1. Hf5C4N in Immm, (010) surface, 6.9 Å film: optB88-vdW average DOS within approximately ±0.2 eV of the Fermi level 0.171 states/eV per atom
2. Cd2HgTe3 in Cc, (010) surface, 6.9 Å film: r²SCAN surface formation energy 0.23 J/m^2
3. tetragonal ScCrO4 in I41/amd: TASK calculated energy gap 0.00 eV
4. cubic Sc3GaO in Pm-3m, nitrogen incorporated on the oxygen sublattice, sublattice concentration 1/7: HSE06 substitutional energy 1.40 eV
5. Heusler HfNi2Al in Fm-3m: WC average DOS within approximately ±0.2 eV of the Fermi level 0.709 states/eV per atom, average Fermi velocity 3.827 10⁵ m/s
6. orthorhombic ordered Ga0.5Al1.5NSb in Cmm2, sulfur incorporated on the antimony sublattice, sublattice concentration 1/8: r²SCAN cell parameter a 6.387 Å, lattice parameter b 8.231 Å, lattice parameter c 5.558 Å, average distance from the dopant site to its 5 nearest neighbors 2.615 Å, change in cell volume per atom -3.299 %
7. tetragonal V8Mo(101) surface in I4/mmm, d_slab = 11.3 Å: HSE06 workfunction 3.79 eV
8. tetragonal FeNiCu2 in P4mm: EAM (force field) (remark: without LO-TO splitting) highest Γ-point phonon frequency 291 cm-1
9. trigonal CsFeMo2O8 in P-3: r²SCAN (remark: not the ground state) cell parameter a 5.563 Å, lattice parameter c 8.205 Å
10. orthorhombic WSnS4 in Pmmn, two-dimensional (2D) nanosheet, 3L: rVV10 workfunction 6.07 eV
11. rhombohedral Ir2PdSn4(10-11) surface in R-3m, d_slab = 3.6 Å: r²SCAN surface formation energy 0.95 J/m^2
12. Ti2GaC MAX phase(10-10) surface in P63/mmc, d_slab = 13.2 Å: r²SCAN+rVV10+SOC calculated energy gap 0.00 eV
13. BiAlB2O6 in C2, Cd substituting for Al, 1 in 4: PBE0 calculated maximum gap around the Fermi energy 4.514 eV, calculated HOMO-LUMO gap 1.385 eV, net magnetic moment of the simulation cell (spin only) 1 μ_B, maximum local spin moment 0.238 μ_B
14. In3AsSb2 in P1: PBEsol cell parameter a 4.333 Å, lattice parameter b 4.333 Å, lattice parameter c 8.443 Å
15. monoclinic La5YAs6 in C2/m, neutral arsenic vacancy (site 2 of 2), 36-atom host supercell, chemical potentials taken from the elemental phases: PBEsol ΔEf 3.12 eV
16. α-CTa2(11-20) surface, d_slab = 7.7 Å: PET-MAD-S 1.6 (machine-learned potential) surface formation energy 3.81 J/m^2
17. rhombohedral Nb3W(0001) surface in R-3m, d_slab = 5.6 Å: LDA (remark: doubtful: it includes the strain energy of another functional's geometry) surface formation energy 2.95 J/m^2
18. orthorhombic SrCa3FePtO8 in Amm2: r²SCAN V/N 12.7 Å³ per atom
19. rhombohedral SiP in R-3m, two-dimensional (2D) nanosheet, 1 layer thick: rVV10 electron affinity (EA) 4.20 eV
20. tetragonal ordered Si0.5Ge0.1Sn0.4 in I-4m2, neutral tin vacancy (site 2 of 2), supercell of 30 atoms: r²SCAN (remark: doubtful: a label or description may not fit the structure that was computed) average outward movement of the atoms coordinating the defect site -0.843 Å
21. tetragonal Sc3Pt2In(110) surface in P4/mmm, d_slab = 9.3 Å: PBEsol workfunction 3.71 eV
22. tetragonal Ti5Te4(110) surface in I4/m, d_slab = 21.4 Å: HSE06 average DOS within approximately ±0.2 eV of the Fermi level 0.539 states/eV per atom
23. Al5P2As2Sb in Cm, Ge substituting for Al (next to 1 As and 3 P), 1 in 15: r²SCAN cell parameter a 7.004 Å, lattice parameter b 4.038 Å, lattice parameter c 16.58 Å, average distance from the dopant site to its 4 nearest neighbors 2.514 Å, change in cell volume per atom 0.555 %
24. beta-FeSi2, tin incorporated on the silicon sublattice (site 1 of 2), sublattice concentration 1/16: r²SCAN cell parameter a 9.974 Å, lattice parameter b 7.779 Å, lattice parameter c 7.847 Å, average distance from the dopant site to its 9 nearest neighbors 2.550 Å, change in cell volume per atom 3.828 %
25. orthorhombic SrAgAl2Si(100) surface in Imm2, d_slab = 6.3 Å: PBEsol surface formation energy 1.14 J/m^2
26. trigonal Fe2Co in P-3m1: v2-sregTM average DOS within approximately ±0.2 eV of the Fermi level 0.304 states/eV per atom, spin polarization near the Fermi level -8.07 %, maximum local spin moment 2.740 μ_B
27. gamma-CuTi-type TiAg(101) surface, d_slab = 13.5 Å: r²SCAN average nearest-neighbor distance ⟨dNN⟩ 2.815 Å, film thickness (nucleus to nucleus) 12.90 Å, shortest interatomic contact 2.716 Å
28. trigonal Ba2Sr7 in P-31m, neutral strontium vacancy (next to 6 Ba and 6 Sr), supercell of 27 atoms: HSE12s (remark: doubtful) net magnetic moment of the simulation cell (spin only) 8 μ_B, maximum local spin moment 0.272 μ_B
29. orthorhombic ordered PbSe0.6Te0.4(010) surface in Immm, d_slab = 12.5 Å: HISS+SOC electron affinity (EA) 4.04 eV
30. HfPd3, (0001) film, about 12 Å thick, with Pt for the outermost Pd: r²SCAN calculated energy gap 0.00 eV
31. cubic Mn3AuN in Pm-3m: PBEsol+DMFT (remark: not the ground state) largest lasting magnetic moment of any d shell in the paramagnetic regime 3.530 μ_B, max. instantaneous d moment 3.698 μ_B
32. monoclinic ordered InP0.125As0.875 in Cm, lead incorporated on the indium sublattice (site 5 of 8), sublattice concentration 1/16: LDA calculated HOMO-LUMO gap 0.000 eV